Simulation summary

amorphous-phase Sc$_{2}$O$_{3}$, one Ne atom, guest stationary in the most stable position of one cell, its centre 2.21 Å from the nearest atom of the empty glass, nearest guest–host pair Ne–Sc at 2.28 Å by r²SCAN+rVV10 (remark: a learned potential made the glass) → harmonic wavenumber ν̃ of the highest-frequency guest mode in a rigid glass matrix 340 cm-1, 2nd highest harmonic frequency of the guest (host atoms fixed) 280 cm-1, ω$_{harm}$ of the guest (3rd highest mode, fixed host) 140 cm-1
monoclinic ZrO$_{2}$ of space group P21/c doped with Al at a 6.25% cation-site fraction and H at a 3.12% anion-site fraction, fully relaxed, single Zr$_{30}$Al$_{2}$O$_{62}$H$_{2}$ SQS by r²SCAN+rVV10 (remark: not checked against measurements) → calculated energy gap (counting any defect levels) 3.95 eV
gas-phase ligand exchange Ti(CH3)2Cp2 + Zn(C2H5)2 → Ti(C2H5)(CH3)Cp2 + Zn(C2H5)(CH3) by r²SCAN-D4//ωB97X-D3(BJ) (remark: not checked against measurements) → ΔH‡ (298 K, singlet path, vs. separated reactants) 77.5 kJ/mol
2H-MoS$_{2}$ (P63/mmc) with 12.5% of the Mo atoms replaced by Zr (2.3×10²¹ cm⁻³), non-SOC calculation, bulk layered phase, ordered array of charge-neutral dopants, undoped lattice constants from r2SCAN+rVV10 by TASK on r²SCAN+rVV10 geometries (remark: not checked against measurements; one dopant per cell can't show mixed charge states) → number of valence-band holes per acceptor 2
Ti2N in P42/mnm, Pd on N's site by r2SCAN → μ(Pd) 0 Bohr magnetons, defect relaxation volume 16.2 Å3, closest Pd-Ti contact 2.16 Å
Si(001)–Al$_{2}$O$_{3}$ interface, O vacancy with added 2 H (charge +2; 1.0 Å into the amorphous Al2O3 from the interface; nearest its centre are H at 1.3 Å, O at 1.4 Å and O at 1.8 Å) in a stack by PBEsol on HSE06 geometries (remark: atoms' shifts narrowly missed their lab check; one small model of the interface; includes a wider rearrangement of the stack; the passivant doesn't stay bonded at the defect) → O 1s ΔBE due to the defect (initial state, single atom, r = 3.0 Å from the defect centre) -0.88 eV, Al 2p ΔBE due to the defect (initial state, single atom, r = 3.2 Å from the defect centre) 1.09 eV, O 1s ΔBE due to the defect (initial state, single atom, r = 3.4 Å from the defect centre) 1.30 eV, Si 2p ΔBE due to the defect (initial state, single atom, r = 3.4 Å from the defect centre) 0.56 eV, Si 2p ΔBE due to the defect (initial state, single atom, r = 3.5 Å from the defect centre) -1.24 eV, Si 2p ΔBE due to the defect (initial state, single atom, r = 3.6 Å from the defect centre) -0.13 eV
AlN(10-10), with one NH2 on each top Al and one H on each top N, Cl atom (bonded to Si; one of 2 alike) of intact adsorbed SiCl4, coverage 1.08 per nm² by HSE06 ΔSCF on r²SCAN+rVV10 geometries (remark: not checked against measurements) → ΔBE(Cl 2p3/2) vs. Cl bonded to Si in SiCl$_{4}$(g) -4.61 eV
α-cristobalite SiO$_{2}$(101) with 4.9 single Si-OH groups per nm², reaction O-ZnCl* + Sb(SiMe3)3 → O-Zn(Sb(SiMe3)2)* + SiMe3Cl (ligand swap with a co-reactant; following O-H* + ZnCl2 → O-ZnCl* + HCl; the grafted Zn is bonded to one O and one OH of the surface), surface cell area 1.63 nm² by HSE06-D3(BJ)//r²SCAN+rVV10 (remark: not checked against measurements) → adsorption energy before reaction, E(adsorbed) − E(separated) -1.72 eV, E(separated products) − E(separated reactants) -0.62 eV, E$_{rxn}$ at the most stable site found (separated products vs. separated reactants) -0.76 eV, product-complex energy relative to the separated reactants (products adsorbed, not yet desorbed) -1.31 eV, ΔE$_{des}$ of the gaseous product 0.69 eV
4H-SiC in P63mc, B on C's site next to Ga on Si's site, 4H polytype, charge -1, spin 1/2, on the hexagonal site of Si and the quasi-cubic site of C, about Cs symmetry, nucleus: C with 3 Si at 1.85 to 1.86 Å and 1 Ga at 1.98 Å, 3.28 Å from the atom with the most spin, mean of 2 alike by HSE06 → isotropic HFCC for ¹³C 10.3 MHz, dipolar part of the ¹³C hyperfine interaction, (A∥ − A$_{iso}$)/2 5.81 MHz, spin density integrated over the atom's Voronoi cell 0.053 electrons, l = 0 projected spin population in the atom's PAW sphere 0.003 electrons, net p-electron spin within the atom's projector augmented-wave sphere 0.029 electrons
perovskite BaZrO$_{3}$ with 1 substitutional Ba_Zr and 1 V_O in 8 formula units, most stable configuration found, fully relaxed, P1 symmetry, pseudocubic a ≤ b ≤ c by LDA (remark: the same calculation in PBEsol on the r2SCAN+rVV10 structure missed its lab check) → electronic contribution to the permittivity along a 4.84, b-axis optical permittivity 4.88, optical dielectric constant along the c axis 4.89
wurtzite GaN in P63mc, Li on Ga's site next to Si on Ga's site, charge +1, spin 1, about C1 symmetry, nucleus: N with 3 Ga at 1.90 to 1.92 Å and 1 Li at 1.93 Å, 3.37 Å from the atom with the most spin by PBEsol on HSE06 geometries → isotropic part of the nitrogen-14 hyperfine tensor 3.02 MHz, nitrogen-14 anisotropic hyperfine parameter (A∥ − a)/2 2.83 MHz, e²Qq/h (¹⁴N) -1.21 MHz, spin density integrated over the atom's Voronoi cell 0.138 electrons
transition state of the gas-phase oxidative addition Ir(acac)(cod) + CH3CH2I → Ir(C2H5)(acac)(cod)I, singlet path; acac: acetylacetonate, cod: 1,5-cyclooctadiene by ωB97X-D3(BJ) → imag. freq. (abs. value) 405 cm-1, net Hirshfeld charge on the first reactant moiety -0.05 e
wurtzite Al$_{0.75}$Sc$_{0.25}$N doped with Si (6.25% of cation sites), charge-compensated by cation vacancies (2.08% of cation sites), (0001) layer under equibiaxial strain of +3%, one Al$_{32}$Sc$_{12}$Si$_{3}$N$_{48}$ special quasi-random cell, domain-wall-free polarity inversion through the h-BN-like layered structure by PBEsol (remark: the same calculation in r2SCAN+rVV10 missed its lab check; real films switch at far lower fields) → E$_{c}$,int from the path's maximum slope, forward direction 11.2 MV/cm, intrinsic coercive field from max. dE/dP along the path, backward switching 11.3 MV/cm
thermal ALD of Co on Co(0001) from CoH(PF3)4, then H2O, doses: 10 Pa for 2 s then 100 Pa for 10 s, with 5 s purges by a mean-field microkinetic model on optB88-vdW//rev-vdW-DF2 (worse than guessing on published processes) (remark: this model missed its lab check; unlimited, CVD-like growth from an endless supply of gas, with solid Co3O4 favoured; the precursor alone deposits more if its residues can form a compound; not yet steady) → net Co GPC at 300 °C 2.5 atoms/nm², net Co GPC at 400 °C 3.3 atoms/nm²
LiF in Fm$\bar{3}$m, #225, under uniaxial tension along [111], all other stress components relaxed by r2SCAN (remark: past the first instability in r2SCAN) → strain perpendicular to both the pulling direction and [1$\bar{1}$0] at 47.5% axial extension 3.9 %, strain perpendicular to both the pulling direction and [1$\bar{1}$0] at 50% axial extension 4.7 %, strain perpendicular to both the pulling direction and [1$\bar{1}$0] at 52.5% axial extension 5.3 %, strain perpendicular to both the pulling direction and [1$\bar{1}$0] at 55% axial extension 6.0 %, strain perpendicular to both the pulling direction and [1$\bar{1}$0] at 57.5% axial extension 6.9 %
Ir(MeCp)(cod) adsorbed on Ir(111) precovered with 3.7 NH per nm², 1.61 nm² cell, cod: 1,5-cyclooctadiene by RPBE//rev-vdW-DF2 (remark: the same calculation in rev-vdW-DF2 missed its lab check on clean surfaces; the layer has a lower arrangement that the search missed; the search may have missed a lower arrangement of the layer; it binds differently on the clean surface) → ΔE$_{ads}$ relative to the clean surface (positive = weaker adsorption) -0.09 eV
amorphous-phase Si$_{4}$O$_{5}$N$_{2}$, reaction Si-O + H2 → Si-H + H-O of one molecule with one Si-O bond, via the lowest-energy TS located among the bonds studied by PBE0-D3(BJ) on r²SCAN+rVV10 geometries (remark: barely checked against measurements; a learned potential made the glass; probably about 0.2 eV too low, to judge by coupled cluster on molecules) → activation energy relative to the molecule's lowest-energy state next to the bond 0.81 eV
gaseous Pt(NH2)(acac), name: (acetylacetonato)(amido)platinum by r²SCAN-D4//ωB97X-D3(BJ) (remark: not checked against measurements) → vertical IP 7.66 eV, adiabatic ionization energy 7.35 eV, VEA 0.28 eV, electron affinity (adiabatic) 0.92 eV, vertical detachment energy of the anion 1.88 eV
ordered Hf$_{0.5}$Zr$_{0.5}$O$_{2}$ in Pc, #7, defect pair of a substitutional silicon impurity at the hafnium site and a substitutional gallium impurity at the hafnium site, chemically ordered alloy, most stable configuration at every charge state by HSE06 (remark: not checked against measurements) → min eig(P$_{ij}$), elastic dipole tensor, q = -1, E$_{F}$ − E$_{VBM}$ = 0 (positive for expansion) -8.9 eV, intermediate principal value of the elastic dipole tensor (positive = expansive) for charge state -1, Fermi level at the VBM 8.2 eV, largest principal value of the elastic dipole tensor in charge state -1 with the Fermi level at the VBM (positive for lattice expansion) 14.1 eV
amorphous In-Ga-Zn oxide (In:Ga:Zn = 3:2:1), O atom (bonded to 1 In and 2 Ga; 1.90 Å from the defect) at an O vacancy holding two H (charge +2; as one H on metal and a hydroxyl; the missing O was bonded to 2 In and 2 Ga; nearest metals Ga at 1.7 Å, In at 2.3 Å, In at 2.4 Å, Ga at 2.6 Å and In at 3.5 Å) by r2SCAN (remark: not checked against measurements; a learned potential made the glass; without the cell's charged background, about 0.2 eV higher per unit of positive charge; with the core hole its sign may differ) → initial-state ΔBE(O 1s) vs. the O mean in the defect-free film 0.39 eV, initial-state contribution to the O 1s binding energy shift, referenced to the same atom with no defect present 0.44 eV
m-ZrO$_{2}$, defect pair of the oxygen vacancy and a substitutional niobium impurity at the zirconium site, lowest-energy configuration for each charge state by HSE06 (remark: the supercell may bias an open shell's anisotropy; its two charges lie on unlike sites or axes; not checked against measurements) → CTL (+1/0) referenced to the valence band edge, cell volume changed hydrostatically by -1.5% 3.973 eV, CTL (+1/0) referenced to the valence band edge, cell volume changed hydrostatically by +1.5% 3.895 eV, ε(+1/0) − E$_{VBM}$ at -2% biaxial (001) strain 4.085 eV, ε(+1/0) − E$_{VBM}$ at +2% biaxial (001) strain 3.810 eV, (+1/0) charge transition level above the VBM at -1% strain under uniaxial stress along [100] 3.974 eV, (+1/0) charge transition level above the VBM at +1% strain under uniaxial stress along [100] 3.885 eV
amorphous In-Ga oxide (In:Ga = 3:1), In atom (neighbours O at 2.11, 2.12, 2.14, 2.17, 2.21 and 2.57 Å; nearest metal In at 3.22 Å; 2.6 Å from the defect) at interstitial H (charge +1; as a hydroxyl; nearest metals Ga at 2.4 Å, In at 2.6 Å, In at 2.7 Å, In at 2.8 Å and In at 3.1 Å) by LAK ΔSCF on r²SCAN geometries (remark: not checked against measurements; a learned potential made the glass; without the cell's charged background, about 0.2 eV higher per unit of positive charge) → In 3d XPS binding energy shift vs. the mean over In atoms in the defect-free film 0.25 eV
O vacancy with 2 added F near the a-HfO$_{2}$/a-SiO$_{2}$ interface (model 2), z = 1.0 Å into amorphous HfO$_{2}$, with z = 0 at interface 1 by HSE06 (remark: one site in one model; shallow levels aren't counted) → lowest-formation-energy charge state across the whole amorphous HfO$_{2}$ band gap 0.00 e
Ga:Hf$_{0.5}$Zr$_{0.5}$O$_{2}$ in the antipolar Pbca phase, 12.5 cation% Ga, with compensating V_O on 3.12% of O sites, coherent with the (111) plane of the polar phase at 0% biaxial strain, in its own most stable orientation, one SQS supercell (Hf$_{14}$Zr$_{14}$Ga$_{4}$O$_{62}$) by HSE06 on r²SCAN+rVV10 geometries (remark: not checked against measurements) → energy above the polar Pca2_1 film 33.6 meV per formula unit